Relaxed structures from a DFT study of interstitial O near the interface of Si2N2O on Si(001)

They can include metastable forms and reference structures, such as a clean host or a free molecule. Learned potentials proposed many of the starting structures, and made any amorphous part.

A periodic cell (H8N50O26Si161), relaxed in HSE06:
245
Lattice="11.5491 0 0 0 11.5491 0 -0.0578 0.2343 28.0609" pbc="T T T"
O 7.348 7.492 0.095
N 11.329 0.252 0.157
N 3.507 3.343 0.363
Si 9.503 3.929 0.717
Si 6.547 11.515 0.668
Si 1.379 0.35 0.886
Si 5.102 3.709 0.934
Si 5.888 7.646 0.858
Si 1.362 7.777 0.905
Si 9.704 0.129 0.965
Si 10.477 7.824 1.002
Si 2.082 4.035 1.136
Si 1.891 9.826 2.028
Si 5.821 1.827 2.117
Si 9.624 5.885 2.085
Si 5.965 9.67 2.084
Si 9.531 2.085 2.242
Si 5.586 5.729 2.188
Si 9.756 9.712 2.226
Si 1.673 2.102 2.407
Si 1.922 5.995 2.364
Si 7.645 5.836 3.448
Si 3.898 9.793 3.358
Si 3.808 1.939 3.48
Si 7.797 9.655 3.547
Si 7.636 2.018 3.589
Si 11.474 5.798 3.599
Si 0.08 9.787 3.593
Si 11.358 2.072 3.735
Si 3.826 5.955 3.689
Si 3.829 0.072 4.88
Si 7.706 0.061 4.9
Si 3.835 3.904 4.86
Si 7.675 3.96 4.9
Si 7.703 7.747 4.886
Si 11.508 7.811 4.885
Si 3.865 7.939 4.89
Si 11.507 0.106 5
Si 11.477 3.969 5.05
Si 5.766 0.106 6.242
Si 5.741 3.968 6.244
Si 1.899 7.867 6.213
Si 5.79 7.879 6.248
Si 1.919 0.119 6.281
Si 9.58 0.061 6.33
Si 1.934 3.927 6.264
Si 9.544 3.949 6.343
Si 9.604 7.761 6.302
Si 1.897 5.914 7.521
Si 5.766 2.042 7.616
Si 5.775 5.922 7.559
Si 1.89 9.752 7.641
Si 1.919 2.031 7.658
Si 9.582 2.004 7.668
Si 9.589 5.844 7.705
Si 9.577 9.691 7.682
Si 5.77 9.777 7.651
Si 3.817 6.178 8.803
Si 3.848 2.011 8.995
Si 7.66 2.008 9.02
Si 11.528 2.002 9.002
Si 0.029 5.805 8.983
Si 7.636 5.84 9.031
Si -0.019 9.701 9.018
Si 3.828 9.851 8.994
Si 7.659 9.733 9.052
O 3.763 5.101 10.011
Si 0.009 7.727 10.315
Si 3.825 7.944 10.285
Si -0.018 0.094 10.371
Si 7.66 0.12 10.416
Si 3.836 0.167 10.399
Si 0.012 3.888 10.411
Si 7.651 3.893 10.425
Si 7.644 7.771 10.354
Si 3.811 3.624 10.67
Si 9.616 7.721 11.63
Si 1.902 0.136 11.747
Si 9.615 0.098 11.736
Si 1.932 7.734 11.667
Si 5.705 7.706 11.677
Si 5.736 0.104 11.796
Si 9.614 3.887 11.762
Si 1.836 3.769 11.933
Si 5.789 3.762 11.898
Si 9.628 9.641 12.949
Si 5.696 9.638 12.988
Si 1.904 9.699 12.958
Si 1.936 5.832 13.098
Si 5.731 5.783 13.096
Si 9.578 5.852 13.056
Si 9.658 1.969 13.19
Si 5.76 1.927 13.348
Si 1.845 1.903 13.358
Si 7.671 9.518 14.205
Si 3.773 9.673 14.342
Si -0.001 9.804 14.287
Si 11.504 5.976 14.379
Si 3.851 5.778 14.51
Si 7.668 5.765 14.452
Si 7.767 1.895 14.584
Si 3.787 1.947 14.745
Si 11.482 1.995 14.751
Si 7.678 11.321 15.618
Si 7.599 7.728 15.732
Si 3.775 7.781 15.724
Si -0.024 7.974 15.674
Si 7.819 3.883 15.903
Si -0.002 4.178 15.852
Si 3.8 11.403 15.927
Si 11.427 11.45 15.971
Si 3.805 3.984 16.09
Si 9.552 8.194 16.92
Si 5.851 10.659 16.908
Si 1.852 7.848 17.089
Si 5.653 8.153 17.061
Si 5.896 3.653 17.23
Si 9.371 11.075 17.191
Si 9.73 4.416 17.317
Si 1.796 4.629 17.331
Si 1.83 11.079 17.271
O 9.292 0.969 18.014
N 1.687 6.288 18.034
N 1.907 9.424 17.989
N 9.107 9.552 18.069
N 6.088 2.176 18.26
H 10.052 3.327 18.261
O 5.33 7.24 18.426
O 1.495 3.482 18.485
Si 9.771 6.564 18.478
N 1.942 0.642 18.611
N 6.306 4.671 18.628
Si 6.159 0.48 18.729
N 8.265 7.13 19.112
Si 1.734 2.192 19.423
Si 5.506 5.958 19.426
Si 8.851 1.441 19.488
Si 6.643 3.241 19.505
Si 8.303 8.825 19.49
N 4.863 11.201 19.608
Si 3.321 0.329 19.715
Si 1.119 6.542 19.687
N 11.025 7.031 19.651
Si 1.661 9.438 19.692
N 7.495 0.47 19.879
H 7.918 6.651 19.936
O 6.824 9.379 19.937
N 3.374 2.038 19.969
N 8.246 3.001 19.96
N 4.112 5.118 20
O 0.086 9.64 20.036
N 2.11 7.894 20.344
O 10.125 1.159 20.446
N 2.531 10.61 20.611
Si 4.121 3.401 20.662
Si 10.851 8.388 20.725
O 5.711 3.102 20.842
N 1.348 5.298 20.785
O 6.263 6.464 20.834
Si 5.521 10.006 20.755
N 0.812 2.479 20.936
N 9.234 8.778 20.951
Si 3.004 5.462 21.244
N 4.731 8.587 21.435
Si 7.494 0.331 21.594
Si 10.848 2.059 21.587
Si 8.438 3.252 21.673
O 10.047 3.485 21.777
Si 1.346 3.888 21.789
Si 3.081 8.124 21.806
N 3.063 3.868 21.879
N 6.028 11.133 21.995
H 7.699 4.427 22.114
Si 5.907 7.446 22.107
O -0.026 8.185 22.192
Si 2.425 10.769 22.284
N 8.712 10.972 22.341
N 8.044 1.763 22.483
N 3.068 6.575 22.512
Si 8.685 9.289 22.485
N 7.165 8.476 22.742
O 3.614 11.717 22.734
O 1.084 11.429 22.838
N 2.589 9.248 22.989
Si 5.133 0.323 23.226
N 10.756 1.416 23.207
Si 9.143 0.714 23.402
N 5.165 2.034 23.389
H 6.041 2.535 23.408
N 0.8 4.256 23.433
N 5.383 6.392 23.472
H 6.768 8.834 23.61
Si 11.095 8.075 23.75
Si 0.816 1.088 23.884
O 7.947 6.058 23.868
N 10.529 6.502 23.948
N 9.733 9.129 23.918
N 2.196 2.134 23.96
Si 3.776 5.976 23.991
Si 3.867 2.612 24.298
N 3.489 4.321 24.441
Si 11.315 5.101 24.419
Si 6.529 5.985 24.619
Si 2.188 9.353 24.643
Si 1.885 3.689 24.675
Si 9.207 5.946 24.83
N 0.873 8.215 24.849
N 5.407 11.364 24.825
H 1.764 10.69 24.935
N 8.528 11.579 24.903
N 9.873 4.361 25.021
H 5.192 10.428 25.14
O 6.547 4.495 25.25
Si 9.21 10.047 25.28
O 0.566 0.715 25.443
N 3.207 6.799 25.403
O 3.442 9.306 25.743
O 6.439 7.141 25.766
N 0.69 5.521 25.858
Si 1.513 6.983 25.87
N 4.127 2.09 25.967
Si 5.421 0.995 26.065
N 6.867 1.973 26.134
O 8.089 9.204 26.114
O 8.91 6.693 26.242
N 9.796 1.752 26.316
N 1.635 3.241 26.34
O 10.413 10.505 26.282
Si 8.26 0.998 26.361
Si 9.765 3.444 26.449
Si 10.977 0.49 26.534
Si 6.881 3.634 26.607
Si 7.702 7.721 26.602
Si 3.542 7.952 26.65
Si 2.946 2.444 27.148
Si 0.802 4.423 27.253
N 8.377 3.891 27.37
N 1.982 7.67 27.39
O 5.451 11.692 27.461
O 5.798 4.233 27.602
H 10.018 8.18 27.649
N 10.792 3.999 27.695
O 4.705 8.027 27.733
O 2.413 1.027 27.795
N 8.142 0.316 27.997

A periodic cell (H8N50O26Si161, charge +1, net moment 1 μB), relaxed in HSE06:
245
Lattice="11.5491 0 0 0 11.5491 0 -0.0578 0.2343 28.0609" pbc="T T T"
O 7.349 7.494 0.097
N 11.329 0.256 0.16
N 3.506 3.345 0.367
Si 9.502 3.933 0.713
Si 6.551 11.518 0.665
Si 1.379 0.353 0.885
Si 5.099 3.71 0.935
Si 5.89 7.648 0.856
Si 1.365 7.78 0.902
Si 9.706 0.133 0.963
Si 10.478 7.829 1.002
Si 2.08 4.04 1.133
Si 1.893 9.829 2.033
Si 5.82 1.829 2.125
Si 9.626 5.889 2.086
Si 5.965 9.672 2.086
Si 9.533 2.093 2.246
Si 5.59 5.731 2.192
Si 9.759 9.716 2.229
Si 1.676 2.109 2.411
Si 1.923 5.999 2.365
Si 7.648 5.838 3.449
Si 3.9 9.797 3.358
Si 3.809 1.939 3.484
Si 7.798 9.659 3.546
Si 7.638 2.019 3.591
Si 11.474 5.803 3.598
Si 0.082 9.791 3.595
Si 11.361 2.073 3.737
Si 3.829 5.957 3.688
Si 3.832 0.074 4.887
Si 7.708 0.062 4.904
Si 3.835 3.909 4.866
Si 7.676 3.964 4.905
Si 7.706 7.75 4.887
Si 11.51 7.815 4.888
Si 3.866 7.942 4.891
Si 11.51 0.11 5.006
Si 11.48 3.976 5.055
Si 5.769 0.109 6.245
Si 5.744 3.968 6.247
Si 1.9 7.869 6.213
Si 5.792 7.881 6.245
Si 1.923 0.12 6.285
Si 9.582 0.063 6.333
Si 1.936 3.928 6.27
Si 9.546 3.948 6.344
Si 9.605 7.764 6.302
Si 1.897 5.92 7.526
Si 5.767 2.044 7.62
Si 5.777 5.927 7.559
Si 1.893 9.753 7.643
Si 1.921 2.032 7.663
Si 9.584 2.005 7.672
Si 9.592 5.849 7.707
Si 9.58 9.692 7.684
Si 5.772 9.777 7.651
Si 3.821 6.176 8.804
Si -0.018 2.001 9.004
Si 3.852 2.01 8.997
Si 7.662 2.008 9.023
Si 0.031 5.802 8.985
Si 7.638 5.836 9.031
Si -0.016 9.701 9.017
Si 3.832 9.849 8.993
Si 7.661 9.732 9.051
O 3.769 5.1 10.014
Si 0.01 7.729 10.313
Si 3.828 7.947 10.287
Si -0.016 0.092 10.37
Si 7.661 0.118 10.416
Si 3.837 0.165 10.397
Si 0.012 3.887 10.41
Si 7.651 3.894 10.427
Si 7.647 7.773 10.352
Si 3.811 3.623 10.672
Si 9.619 7.715 11.629
Si 1.905 0.134 11.745
Si 1.933 7.729 11.665
Si 5.71 7.697 11.677
Si 9.617 11.644 11.735
Si 5.738 0.099 11.795
Si 9.617 3.884 11.761
Si 1.837 3.765 11.932
Si 5.79 3.756 11.899
Si 9.627 9.638 12.945
Si 1.903 9.697 12.949
Si 5.698 9.634 12.986
Si 1.936 5.827 13.094
Si 5.732 5.778 13.095
Si 9.576 5.848 13.054
Si 9.657 1.968 13.187
Si 5.758 1.921 13.346
Si 1.844 1.9 13.355
Si 7.676 9.508 14.208
Si 3.77 9.667 14.34
Si 0.003 9.803 14.287
Si 11.506 5.973 14.379
Si 3.849 5.774 14.509
Si 7.67 5.756 14.453
Si 7.767 1.891 14.583
Si 3.785 1.944 14.745
Si 11.482 1.995 14.75
Si 7.671 11.318 15.613
Si 7.595 7.719 15.734
Si 3.772 7.777 15.72
Si -0.03 7.972 15.669
Si 7.817 3.877 15.904
Si -0.006 4.175 15.85
Si 3.798 11.4 15.922
Si 11.423 11.451 15.964
Si 3.803 3.98 16.088
Si 9.551 8.19 16.921
Si 5.848 10.656 16.908
Si 1.849 7.845 17.093
Si 5.648 8.148 17.063
Si 5.893 3.649 17.234
Si 9.368 11.072 17.194
Si 9.729 4.413 17.32
Si 1.794 4.63 17.335
Si 1.825 11.077 17.274
O 9.286 0.966 18.01
N 1.685 6.288 18.032
N 1.901 9.421 17.985
N 9.104 9.549 18.063
N 6.087 2.174 18.257
H 10.057 3.323 18.259
O 5.326 7.236 18.423
O 1.494 3.48 18.481
Si 9.771 6.561 18.483
N 1.941 0.641 18.607
N 6.303 4.668 18.626
Si 6.157 0.48 18.731
N 8.261 7.129 19.106
Si 1.732 2.191 19.424
Si 5.503 5.955 19.428
Si 8.85 1.439 19.488
Si 6.642 3.239 19.506
Si 8.299 8.822 19.493
N 4.861 11.198 19.603
Si 3.32 0.327 19.715
Si 1.118 6.542 19.692
N 11.023 7.029 19.651
Si 1.657 9.437 19.694
N 7.495 0.468 19.877
H 7.907 6.647 19.926
O 6.82 9.378 19.928
N 3.373 2.036 19.964
N 8.247 3.001 19.956
N 4.11 5.115 19.999
O 0.081 9.638 20.028
N 2.108 7.894 20.343
O 10.127 1.156 20.44
N 2.528 10.61 20.609
Si 4.12 3.398 20.663
Si 10.849 8.388 20.726
O 5.71 3.098 20.84
N 1.347 5.295 20.784
O 6.263 6.463 20.831
Si 5.52 10.003 20.754
N 0.811 2.476 20.934
N 9.231 8.776 20.95
Si 3.003 5.459 21.246
N 4.731 8.584 21.432
Si 7.493 0.33 21.594
Si 10.848 2.056 21.585
Si 8.439 3.253 21.671
O 10.048 3.483 21.772
Si 1.345 3.885 21.789
Si 3.081 8.123 21.807
N 3.062 3.864 21.879
N 6.026 11.132 21.992
H 7.699 4.428 22.111
Si 5.906 7.444 22.107
O -0.026 8.189 22.191
Si 2.425 10.768 22.284
N 8.712 10.971 22.34
N 8.044 1.762 22.48
N 3.066 6.574 22.512
Si 8.683 9.289 22.486
N 7.162 8.479 22.739
O 3.614 11.719 22.727
O 1.083 11.427 22.838
N 2.592 9.248 22.988
Si 5.132 0.323 23.224
N 10.756 1.415 23.206
Si 9.143 0.714 23.4
N 5.167 2.034 23.389
H 6.042 2.536 23.405
N 0.799 4.255 23.433
N 5.382 6.393 23.471
H 6.757 8.85 23.597
Si 11.096 8.078 23.75
Si 0.817 1.087 23.883
O 7.946 6.062 23.87
N 10.53 6.504 23.947
N 9.732 9.13 23.919
N 2.196 2.133 23.96
Si 3.776 5.976 23.992
Si 3.868 2.613 24.296
N 3.489 4.321 24.44
Si 11.314 5.103 24.416
Si 6.528 5.988 24.62
Si 2.191 9.357 24.643
Si 1.885 3.687 24.672
Si 9.207 5.95 24.83
N 0.875 8.219 24.848
N 5.405 11.363 24.824
H 1.775 10.696 24.937
N 8.53 11.581 24.903
N 9.873 4.364 25.021
H 5.183 10.429 25.141
O 6.545 4.498 25.253
Si 9.21 10.048 25.281
O 0.567 0.715 25.444
N 3.207 6.797 25.405
O 3.446 9.306 25.744
O 6.437 7.142 25.77
N 0.688 5.525 25.858
Si 1.513 6.986 25.867
N 4.127 2.092 25.967
Si 5.421 0.996 26.062
N 6.868 1.974 26.135
O 8.089 9.208 26.118
O 8.911 6.697 26.244
N 9.797 1.755 26.32
N 1.634 3.242 26.34
O 10.411 10.507 26.288
Si 8.261 1 26.357
Si 9.766 3.447 26.447
Si 10.977 0.492 26.532
Si 6.882 3.636 26.605
Si 7.702 7.724 26.601
Si 3.544 7.952 26.649
Si 2.946 2.447 27.145
Si 0.801 4.426 27.249
N 8.378 3.893 27.371
N 1.983 7.672 27.39
O 5.452 11.697 27.463
O 5.801 4.229 27.608
N 10.793 4 27.696
O 4.702 8.022 27.738
H 10.016 8.185 27.651
O 2.415 1.032 27.8
N 8.145 0.321 28.001

A periodic cell (H16N100O51Si322), relaxed in HSE06:
489
Lattice="11.5491 11.5491 0 -11.5491 11.5491 0 -0.0578 0.2343 28.0609" pbc="T T T"
O -4.206 7.491 0.097
O 7.344 7.49 0.095
N -0.217 0.24 0.162
N -0.226 11.787 0.165
N -8.043 14.882 0.37
N 3.507 14.883 0.369
Si -2.044 3.92 0.726
Si -5.009 11.506 0.675
Si 6.547 11.508 0.673
Si -2.047 15.468 0.726
Si -5.666 7.639 0.862
Si 5.885 7.641 0.859
Si 1.36 7.77 0.908
Si -10.166 11.887 0.893
Si 1.377 11.89 0.89
Si -6.448 15.248 0.941
Si 5.102 15.25 0.94
Si 1.362 19.317 0.91
Si -1.076 7.816 1.012
Si -1.852 11.664 0.974
Si 9.71 11.665 0.975
Si -1.073 19.363 1.01
Si 2.081 4.026 1.142
Si 2.081 15.576 1.141
Si -9.654 9.812 2.042
Si 1.892 9.819 2.03
Si -1.926 5.875 2.094
Si -5.59 9.657 2.096
Si 5.964 9.662 2.086
Si -5.734 13.364 2.124
Si 5.819 13.368 2.123
Si -1.927 17.424 2.093
Si 5.586 5.721 2.191
Si -1.805 9.698 2.242
Si 5.586 17.269 2.194
Si -1.78 21.247 2.246
Si -2.013 2.073 2.252
Si -2.023 13.622 2.252
Si 1.675 2.091 2.413
Si 1.92 5.987 2.366
Si 1.672 13.643 2.411
Si 1.92 17.535 2.369
Si -7.652 9.77 3.379
Si 3.898 9.784 3.358
Si -3.905 5.825 3.454
Si 7.797 9.648 3.547
Si -7.743 13.472 3.49
Si 3.806 13.48 3.485
Si -3.908 17.373 3.454
Si -0.073 5.786 3.604
Si -3.767 9.629 3.57
Si 0.077 9.78 3.593
Si -3.921 13.549 3.598
Si 7.636 13.559 3.593
Si -0.076 17.336 3.604
Si 0.094 21.307 3.621
Si -0.184 2.052 3.746
Si 3.825 5.945 3.69
Si -0.192 13.611 3.74
Si 3.825 17.491 3.693
Si 3.834 3.892 4.864
Si -3.871 3.952 4.903
Si -3.867 7.716 4.917
Si -0.043 7.805 4.88
Si -7.685 7.91 4.918
Si 3.864 7.93 4.888
Si -7.722 11.604 4.892
Si -3.853 11.591 4.914
Si 3.828 11.61 4.881
Si 7.708 11.601 4.902
Si 3.833 15.443 4.868
Si -3.882 15.494 4.906
Si -3.847 19.289 4.884
Si -0.018 19.324 4.921
Si -0.032 0.086 5.016
Si -0.044 11.646 5.004
Si -0.065 3.954 5.056
Si -0.076 15.51 5.053
Si 1.894 7.859 6.206
Si 5.79 7.871 6.243
Si 5.765 11.643 6.24
Si 5.747 15.504 6.246
Si -1.999 3.944 6.343
Si 1.94 3.911 6.274
Si -5.782 7.816 6.301
Si -1.944 7.757 6.299
Si -9.623 11.636 6.303
Si -5.793 11.624 6.261
Si -1.972 11.603 6.333
Si 9.582 11.603 6.334
Si 1.918 11.653 6.281
Si -5.814 15.5 6.253
Si -2.01 15.492 6.342
Si 1.927 15.461 6.268
Si -1.949 19.305 6.301
Si 1.922 19.348 6.274
Si 1.896 5.911 7.514
Si 5.773 5.917 7.554
Si 1.889 9.74 7.638
Si 5.769 9.767 7.648
Si -5.791 13.568 7.625
Si 1.92 13.568 7.65
Si 5.764 13.581 7.607
Si 1.936 17.389 7.613
Si 5.738 17.404 7.638
Si 1.926 2.009 7.668
Si -1.949 5.844 7.698
Si -9.651 9.709 7.661
Si -5.789 9.733 7.67
Si -1.974 9.684 7.684
Si 9.577 9.684 7.685
Si -1.969 13.549 7.669
Si 9.585 13.549 7.669
Si -1.974 17.393 7.698
Si 3.815 6.171 8.792
Si -0.018 1.997 9.003
Si -3.894 5.837 9.027
Si 0.034 5.805 8.983
Si -7.722 9.687 9.027
Si -0.02 9.7 9.015
Si 7.657 9.732 9.049
Si 3.827 9.862 8.985
Si -7.701 13.483 9.015
Si -3.891 13.551 9.02
Si -0.02 13.555 8.996
Si 3.847 13.626 8.986
Si 7.659 13.561 9.013
Si -3.92 17.389 9.029
Si 0.005 17.351 8.982
Si 3.823 17.377 9.011
Si -0.021 21.241 9.023
Si -3.891 9.722 9.056
O 3.75 5.034 9.94
Si 0.01 7.729 10.314
Si 3.825 7.944 10.279
Si 0.002 19.27 10.322
Si 3.825 19.292 10.339
Si -0.018 0.089 10.371
Si 0.016 3.888 10.407
Si -3.901 7.764 10.36
Si 7.641 7.773 10.353
Si -7.713 11.611 10.396
Si -0.018 11.647 10.363
Si -3.889 11.663 10.415
Si 7.659 11.673 10.408
Si 3.836 11.757 10.369
Si -3.905 15.442 10.42
Si -0.009 15.449 10.4
Si 3.816 15.481 10.419
Si 7.666 15.454 10.415
Si -7.741 15.14 10.666
Si -1.928 7.724 11.632
Si -1.94 19.274 11.632
Si -5.825 7.713 11.709
Si 1.933 7.749 11.664
Si 5.703 7.721 11.675
Si -9.646 11.684 11.744
Si -1.933 11.65 11.73
Si 1.911 11.711 11.722
Si 9.612 11.651 11.73
Si 1.914 19.292 11.696
Si -1.928 3.89 11.76
Si -5.813 11.65 11.793
Si 5.726 11.677 11.772
Si -1.945 15.439 11.76
Si 1.892 15.442 11.815
Si 5.735 15.428 11.79
Si 1.84 3.777 11.93
Si -5.767 15.322 11.892
Si -1.918 9.648 12.947
Si 1.908 9.725 12.943
Si -1.927 21.198 12.947
Si -5.848 9.652 13
Si 5.692 9.662 12.977
Si 1.9 21.263 12.966
Si 1.938 5.842 13.094
Si -1.966 5.855 13.056
Si -5.824 17.344 13.091
Si -1.98 17.406 13.055
Si 1.917 17.41 13.119
Si 5.749 17.357 13.117
Si -1.893 1.976 13.182
Si -1.894 13.525 13.181
Si -5.795 13.483 13.337
Si 1.887 13.538 13.263
Si 5.719 13.556 13.254
Si -9.703 13.458 13.352
Si -3.871 9.525 14.208
Si 7.663 9.537 14.199
Si -7.777 9.682 14.344
Si 3.772 9.687 14.332
Si 0.006 9.819 14.276
Si -0.008 21.362 14.286
Si -0.041 5.985 14.376
Si -3.889 17.323 14.448
Si -0.062 17.534 14.389
Si -3.867 5.77 14.465
Si 3.849 5.788 14.506
Si 7.729 13.484 14.524
Si 3.851 17.343 14.508
Si -3.786 13.451 14.573
Si -0.069 2.002 14.743
Si -7.763 13.503 14.742
Si 3.788 13.526 14.705
Si -0.033 13.584 14.691
Si -3.872 11.332 15.615
Si 7.657 11.359 15.589
Si -3.942 7.737 15.736
Si 3.774 7.795 15.715
Si -0.018 7.989 15.663
Si -3.954 19.291 15.722
Si 3.775 19.341 15.726
Si -0.028 19.536 15.673
Si 0.001 4.185 15.848
Si -0.003 15.733 15.849
Si -3.735 3.885 15.898
Si -7.751 11.413 15.928
Si 3.797 11.429 15.905
Si -0.104 11.485 15.941
Si -3.738 15.439 15.895
Si -0.126 23.011 15.967
Si 3.806 3.991 16.087
Si 3.805 15.543 16.081
Si -1.988 8.211 16.913
Si -5.699 10.667 16.905
Si 5.845 10.679 16.892
Si -2.004 19.761 16.91
Si 1.854 7.858 17.082
Si -5.893 8.161 17.06
Si 5.651 8.166 17.053
Si 1.85 19.404 17.087
Si -2.168 11.1 17.176
Si 9.356 11.102 17.17
Si -5.655 15.207 17.228
Si 5.893 15.209 17.226
Si -1.82 4.422 17.311
Si 1.799 4.635 17.326
Si -9.723 11.087 17.27
Si 1.833 11.096 17.26
Si -1.825 15.974 17.309
Si 1.798 16.184 17.325
N 1.687 6.296 18.027
N 1.908 9.438 17.98
N 9.09 9.576 18.048
O -2.253 12.535 18.011
O 9.28 12.538 18.005
N 1.685 17.842 18.029
N 1.905 20.98 17.987
N -2.435 9.574 18.057
H -1.492 3.344 18.266
N -5.461 13.732 18.258
N 6.084 13.733 18.258
H -1.51 14.896 18.266
O -6.222 7.247 18.424
O 5.326 7.247 18.416
O 1.496 3.489 18.482
Si -1.777 6.577 18.467
O 1.494 15.039 18.481
Si -1.782 18.128 18.466
N -9.609 12.197 18.61
N 1.941 12.2 18.606
N -5.243 16.226 18.624
N 6.303 16.227 18.623
Si -5.391 12.036 18.728
Si 6.156 12.037 18.724
N -3.284 7.151 19.094
N -3.289 18.698 19.097
Si 1.732 2.198 19.422
Si 5.503 5.966 19.418
Si 1.731 13.748 19.421
Si 5.502 17.514 19.422
Si -3.242 8.843 19.48
Si 8.299 8.843 19.477
Si -2.698 12.997 19.487
Si 8.847 12.999 19.484
Si -4.906 14.797 19.504
Si 6.64 14.798 19.503
N -0.525 7.036 19.645
N -6.687 11.207 19.606
N 4.86 11.208 19.603
N -0.528 18.587 19.642
Si 1.119 6.548 19.681
Si 1.662 9.446 19.685
Si -8.229 11.883 19.714
Si 3.319 11.885 19.712
Si 1.115 18.096 19.683
Si 1.66 20.992 19.69
H -3.642 6.67 19.912
O -4.724 9.388 19.932
O 6.818 9.388 19.931
N -4.052 12.024 19.877
N 7.493 12.025 19.876
H -3.641 18.219 19.919
N 4.11 5.124 19.995
O 0.087 9.644 20.033
N -8.176 13.592 19.967
N 3.372 13.593 19.967
N -3.304 14.556 19.961
N 8.242 14.558 19.959
N 4.108 16.673 19.997
O 0.085 21.194 20.035
N 2.11 7.901 20.337
N 2.109 19.447 20.341
O -1.425 12.713 20.447
O 10.123 12.716 20.44
N -9.018 10.615 20.61
N 2.529 10.618 20.609
Si -0.698 8.392 20.721
Si -7.429 14.956 20.659
Si 4.118 14.957 20.661
Si -0.702 19.942 20.719
N 1.346 5.304 20.78
O -5.285 6.467 20.829
Si -6.028 10.01 20.752
Si 5.517 10.013 20.751
O -5.839 14.659 20.84
O 5.709 14.66 20.84
N 1.343 16.854 20.783
O -5.288 18.02 20.826
N 0.809 2.485 20.934
N -2.314 8.789 20.942
N 0.808 14.034 20.935
N -2.318 20.34 20.939
Si 3.002 5.468 21.24
Si 3 17.017 21.242
N -6.817 8.59 21.433
N 4.73 8.592 21.433
Si -0.703 2.064 21.585
Si -4.055 11.883 21.593
Si 7.492 11.884 21.591
Si -0.703 13.612 21.589
Si -3.114 3.257 21.673
Si -3.113 14.805 21.675
O -1.505 3.489 21.776
Si 1.345 3.894 21.787
Si 3.08 8.129 21.802
O -1.504 15.038 21.78
Si 1.343 15.443 21.788
Si 3.081 19.677 21.803
N 3.062 3.874 21.876
N 3.059 15.423 21.877
N -5.522 11.137 21.993
N 6.025 11.138 21.992
H -3.853 4.431 22.117
Si -5.642 7.447 22.105
Si 5.906 7.449 22.103
H -3.854 15.978 22.118
O -0.031 8.181 22.189
O -0.035 19.728 22.187
Si -9.125 10.771 22.284
Si 2.423 10.772 22.283
N -2.838 10.975 22.341
N 8.709 10.976 22.34
N 3.068 6.58 22.509
Si -2.864 9.291 22.48
Si 8.684 9.293 22.478
N -3.507 13.315 22.484
N 8.042 13.316 22.482
N 3.068 18.128 22.511
N -4.38 8.473 22.739
N 7.168 8.474 22.738
O -7.935 11.717 22.736
O 3.613 11.716 22.737
O -10.466 11.432 22.838
O 1.082 11.433 22.838
N -8.963 9.249 22.987
N 2.584 9.25 22.985
N -0.795 1.419 23.205
Si -6.416 11.873 23.227
Si 5.132 11.873 23.227
N -0.795 12.968 23.209
N 0.8 4.258 23.433
Si -2.408 12.265 23.404
Si 9.14 12.266 23.402
N -6.385 13.584 23.39
N 5.163 13.584 23.39
H -5.51 14.085 23.411
H 6.039 14.086 23.409
N 0.799 15.807 23.435
N -6.166 6.391 23.471
N 5.382 6.393 23.469
H -4.768 8.819 23.615
H 6.781 8.818 23.616
Si -0.457 8.072 23.748
Si -0.458 19.621 23.747
Si 0.814 1.091 23.884
O -3.604 6.054 23.872
N -1.818 9.129 23.915
Si 0.814 12.638 23.887
O -3.604 17.603 23.87
N -1.818 20.679 23.913
Si 3.775 5.978 23.988
N -1.023 6.499 23.952
N -9.355 13.686 23.961
N 2.194 13.683 23.963
Si 3.775 17.526 23.99
N -1.023 18.048 23.952
Si -7.684 14.161 24.3
Si 3.866 14.16 24.302
N 3.489 4.322 24.441
Si -0.237 5.099 24.421
N 3.489 15.87 24.441
Si -0.237 16.648 24.423
Si -5.022 5.981 24.621
Si 2.184 9.351 24.641
Si -5.023 17.532 24.62
Si 2.185 20.899 24.642
Si 1.884 3.691 24.677
Si 1.885 15.238 24.676
Si -2.345 5.942 24.835
N 0.871 8.21 24.846
N -6.141 11.363 24.825
N 5.41 11.363 24.825
Si -2.345 17.491 24.834
N 0.871 19.759 24.845
H -9.792 10.685 24.937
H 1.756 10.686 24.935
N -3.022 11.579 24.905
N 8.53 11.581 24.905
N -1.677 4.358 25.027
N -1.677 15.907 25.027
H -6.354 10.426 25.138
H 5.196 10.427 25.138
Si -2.342 10.045 25.278
Si 9.21 10.047 25.277
O -5.005 16.045 25.257
O 6.547 16.041 25.257
N 3.205 6.799 25.401
O -10.985 12.265 25.443
O 0.561 12.264 25.447
N 3.204 18.345 25.404
O -8.11 9.303 25.743
O 3.438 9.305 25.743
O -5.113 7.138 25.768
O 6.437 7.143 25.764
N 0.691 5.515 25.859
Si 1.511 6.98 25.869
N 0.687 17.067 25.863
Si 1.51 18.53 25.87
N -7.424 13.636 25.969
N 4.127 13.636 25.971
O -3.462 9.2 26.111
O 8.091 9.202 26.112
Si -6.129 12.54 26.068
Si 5.422 12.541 26.068
N -4.684 13.518 26.139
N 6.869 13.518 26.141
O -2.643 6.69 26.247
O -2.643 18.239 26.246
N 1.636 3.237 26.342
O -1.138 10.499 26.282
N -1.756 13.296 26.326
N 9.798 13.298 26.326
N 1.636 14.789 26.342
O -1.135 22.05 26.28
Si -3.292 12.542 26.367
Si 8.262 12.542 26.369
Si -1.784 3.441 26.455
Si -0.575 12.033 26.54
Si 10.979 12.035 26.538
Si -1.785 14.989 26.455
Si -3.851 7.719 26.604
Si -4.669 15.18 26.612
Si 6.882 15.18 26.613
Si -3.849 19.27 26.602
Si 3.539 7.951 26.65
Si 3.539 19.499 26.652
Si -8.605 13.986 27.151
Si 2.944 13.988 27.151
Si 0.804 4.419 27.257
Si 0.802 15.968 27.258
N -3.171 3.886 27.378
N 1.979 7.666 27.39
N -3.173 15.436 27.376
N 1.979 19.216 27.391
O -6.101 11.686 27.464
O 5.453 11.687 27.463
O -5.753 15.774 27.61
O 5.797 15.776 27.608
N -0.756 3.997 27.7
O -6.849 8.022 27.736
O 4.7 8.024 27.735
H -1.537 8.173 27.66
N -0.758 15.541 27.701
H -1.536 19.726 27.659
O -9.137 12.568 27.797
O 2.406 12.572 27.795
N -3.412 11.857 28.003
N 8.146 11.855 28.005
